DFT results

r2SCAN run on La2Pt3HfGe4 (P-4m2) finished: formation energy = -1.02 eV/atom
BEEF-vdW run on Ag2HgSnS2Se2 (Fmm2, #42) (remark: doubtful: it includes the strain energy of another functional's geometry) finished: formation energy = -0.21 eV/atom